formula; space group; functional; remark; result
GaBe2CuS4; I-42m, tetragonal; r2SCAN; -; "average QTAIM charge of Cu 0.51 e; average QTAIM charge of Be 1.68 e; average QTAIM charge of Ga 1.32 e; average QTAIM charge of S -1.29 e"
AgScSbS4; Imma; r2SCAN; -; "modulus of rigidity (G) 21.5 GPa; E 58.4 GPa; Poisson ratio (ν) 0.36; density 4.22 g cm⁻³; bulk modulus B 67.5 GPa; universal anisotropy factor A_U 0.64"
TiIn3Sc3S8; R-3m, rhombohedral; r2SCAN; -; "CIELAB lightness L* 62; color coordinate a* 5; CIELAB b* -4; CIELAB chroma 6"
AlInF4; I4/mcm, tetragonal; r2SCAN; -; electron effective mass m* 0.55 m_e
Zn2RaSi2O7; Cmcm, orthorhombic; r2SCAN; -; "E above hull 0.0 meV atom⁻¹; E_coh 5.46 eV per atom; density 5.08 g cm⁻³; formation energy with SOC -2.657 eV per atom"
Al3Ir2Hf; Pmc21, orthorhombic; r2SCAN; -; density of states at the Fermi energy 0.32 per eV per atom
AlZn5Sr6; Cmmm, orthorhombic; r2SCAN; metallic, and in good metals electrons carry most of the heat; "ratio of bulk modulus to shear modulus 1.47; speed of sound (longitudinal) 3.63 km s⁻¹; sound velocity v_T (shear mode) 2.16 km s⁻¹; average acoustic velocity 2.40 km s⁻¹; Θ_D 230 K; minimum lattice contribution to the thermal conductivity 0.46 W/m-K"
CoPbCs2Br6; C2/m, monoclinic; r²SCAN+U+rVV10 shifted to the HSE06 gap; -; "static refractive index n(0) 1.90; ε_∞ 3.62; real refractive index (589 nm) 1.96; long-wavelength birefringence 0.069; birefringence at a wavelength of 589 nm 0.077; reciprocal dispersive power 23"
VCaBr4; C2/m, monoclinic; r²SCAN+U+rVV10; -; electron effective mass m* 3.40 m_e
ZnPdY2; P4/mmm, tetragonal; r2SCAN; -; "reflectance at 450 nm 36 %; reflectance at 550 nm 45 %; reflectance at 633 nm 58 %; reflectance at 650 nm 59 %"
Sn2AgSe3S; R-3m, rhombohedral; r²SCAN+rVV10; -; ρλ figure of merit along the worst transport axis 26.6 ×10⁻¹⁶ Ω m²
Ca3Au4Bi; R-3m; r2SCAN; -; "interband part of Im ε(ω) at a photon energy of 0.5 eV 43; interband part of Im ε(ω) at a photon energy of 0.75 eV 48; interband part of Im ε(ω) at a photon energy of 1 eV 50; interband part of Im ε(ω) at a photon energy of 1.25 eV 37; interband part of Im ε(ω) at a photon energy of 1.5 eV 23; interband part of Im ε(ω) at a photon energy of 2 eV 21"
La3Ag3Zn8; Immm; r2SCAN; -; "real part of the relative permittivity at 633 nm -9.5; imaginary permittivity ε″ at 633 nm 19"
FrLi3Po2; C2/m; r²SCAN+rVV10; -; "V_zz(Fr) -8.52 ×10²¹ V/m²; Fr-site field-gradient asymmetry parameter 0.09"
YSbSe3; P21/m, monoclinic; r²SCAN+rVV10; -; "electron occupation of the 4d subshell per yttrium atom 1.8; electron occupation of the 5s subshell per antimony atom 1.9; occupied Sb 5s band centre relative to the VBM -8.39 eV; electron occupation of the 5p subshell per antimony atom 2.4; electron occupation of the 4p subshell per selenium atom 4.6; occupied Se 4p band centre relative to the VBM -2.53 eV"
NiPS; Pca21, orthorhombic; r2SCAN; -; "V_zz(S) 7.87 ×10²¹ V/m²; S-site field-gradient asymmetry parameter 0.16; magnitude of e²qQ/h at the S site 13.2 MHz; frequency of the uppermost S NQR line 6.63 MHz"
RuY3; Pnma, orthorhombic; r2SCAN; -; "unscreened Drude plasma energy 1.88 eV; unscreened plasma energy (minimum over polarisation directions) 1.76 eV; lowest plasmon excitation energy 12.08 eV; fraction of incident sunlight absorbed by an opaque specimen 44 %; visible transmittance T_vis at a film thickness of 10 nm 22 %; energy width ΔE of the hyperbolic window 0.00 eV"
MnSrOS; Cmc21, orthorhombic; r2SCAN; -; valence-band separation E_v1 − E_v2 within the VBM spin channel 0.00 eV
Ag3Cr(NH3)6(CN)6·2H2O; P-1, triclinic; HSE06; -; theoretical lowest direct bandgap 4.29 eV
Nb6Mo2Ga; P-3m1; r2SCAN; -; volume 17.1 Å³ per atom
InMg2Si; P21/m, monoclinic; r2SCAN; -; C46 -3.4 GPa
Sn2RuSr; P21/m, monoclinic; r2SCAN; -; "Sr 4d projected DOS at the Fermi level (states/eV per Sr atom) 0.38; Ru 4d projected DOS at the Fermi level (states/eV per Ru atom) 0.81; Sn 5s projected DOS at the Fermi level (states/eV per Sn atom) 0.044; Sn 5p projected DOS at the Fermi level (states/eV per Sn atom) 0.29"
PdRu3Ti4; Pmmm, orthorhombic; r2SCAN; -; "average QTAIM charge of Ti 1.43 e; average QTAIM charge of Ru -1.46 e; average QTAIM charge of Pd -1.34 e"
FeMnTlCl6; P312, trigonal; HSE06; -; theoretical electronic band gap 2.01 eV